Calculations on Ni5Cr [Amm2, No. 38] with DFT (r2SCAN) yield a convex hull distance ΔE_hull of 62 meV/atom, an E_coh of 4.40 eV per atom, an electronic DOS g(EF) of 1.31 per eV per atom, a bare linear specific-heat coefficient γb of 18.48 mJ/(mol K²) and a mass density of 8.78 g cm⁻³.